First-principles data

## Ni4Rh3Ir2 (C2/m)
r2SCAN results
avg. Bader charge (Ni): 0.21 e
avg. Bader charge (Rh): -0.12 e
avg. Bader charge (Ir): -0.24 e

## MgPd6Zn5 (Cmmm)
r2SCAN results
avg. Bader charge (Mg): 1.60 e
avg. Bader charge (Pd): -0.62 e
avg. Bader charge (Zn): 0.42 e

## V2Co3Si (P63/mmc)
r2SCAN results
avg. Bader charge (V): 1.03 e
avg. Bader charge (Co): -0.68 e
avg. Bader charge (Si): -0.01 e

## CaSc2Se4 (Cmcm, orthorhombic)
r2SCAN results
avg. Bader charge (Ca): 1.52 e
avg. Bader charge (Sc): 1.82 e
avg. Bader charge (Se): -1.29 e

## As2CoO6 (P-31m, trigonal)
r2SCAN+U results
avg. Bader charge (Co): 1.51 e
avg. Bader charge (As): 2.89 e
avg. Bader charge (O): -1.22 e

## La6P4Sb (Cmcm, orthorhombic)
r2SCAN+rVV10 results
avg. Bader charge (La): 1.51 e
avg. Bader charge (Sb): -1.75 e
avg. Bader charge (P): -1.81 e

## magnesium bromide chloride (MgBrCl) (C2/m, monoclinic)
r2SCAN+rVV10 results
avg. Bader charge (Mg): 1.73 e
avg. Bader charge (Br): -0.84 e
avg. Bader charge (Cl): -0.88 e

## benjaminite Ag3Bi7S12
r2SCAN results
avg. Bader charge (Ag): 0.48 e
avg. Bader charge (Bi): 1.35 e
avg. Bader charge (S): -0.91 e